DFT results

Crystal  Space group  Case  Functional  Remark  Formation energy above that of the most favorable O site, at the Al-rich extreme where the formation energy of a native defect falls to zero [eV]  Formation energy above that of the most favorable O site, at the Ti-rich extreme where the formation energy of a native defect falls to zero [eV]  Defect formation energy relative to the lowest-energy O site, with chemical potentials halfway between their extremes [eV]
Al3Ti  No. 139  aluminum monovacancy adjacent to an oxygen interstitial, vacancy on the 4d Al site, in a hole beside the vacant site, D022 structure  DFT (r2SCAN)  not checked against measurements  2.33  1.14  1.47